* HgZrI4 (space group C2/c): r2SCAN+rVV10 field gradient Vzz (Hg) -2.87 ×10²¹ V/m², field gradient's asymmetry (Hg) 0.45, quadrupole coupling size (Hg) 26.8 MHz, highest NQR line (Hg) 13.8 MHz
* Fe1 Nb1 Rh2 (space group No. 123): r2SCAN+SOC orbital moments (spins along c, Rh) 0.010 μB, orbital moments (spins along a, Fe) 0.053 μB, orbital moments (spins along a, Rh) 0.013 μB
* hexagonal BaTiO3: GW (G0W0 from r2SCAN) calculated band gap 3.36 eV [experiment: BaTiO3 (P4mm): band gap = 3.3 eV (n-type)]
* B4 Ca2 Ir2 Ru3 (space group No. 69): r2SCAN meta-GGA field gradient Vzz (Ir) 23.1 ×10²¹ V/m², field gradient's asymmetry (Ir) 0.31
* Hf1 Ir1 Y1 (space group No. 62): r2SCAN meta-GGA field gradient Vzz (Ir) 29.6 ×10²¹ V/m², field gradient's asymmetry (Ir) 0.49, quadrupole coupling size (Ir) 584 MHz, highest NQR line (Ir) 303 MHz
* La3 Pt2 Sn4 (space group No. 12): r2SCAN meta-GGA field gradient Vzz (Pt) 27.9 ×10²¹ V/m², field gradient's asymmetry (Pt) 0.30
* 2H-CuInO2 (space group P63/mmc): GW (G0W0 from r2SCAN) calculated least direct gap 2.57 eV, calculated band gap with spin-orbit coupling 1.77 eV, calculated least direct gap with spin-orbit coupling 2.52 eV
* barite (BaSO4), yttrium substitutional on barium (Y(Ba)), growth conditions giving the lowest defect formation energy: r2SCAN with HSE06 band edges formation energy with Fermi level in mid gap 1.51 eV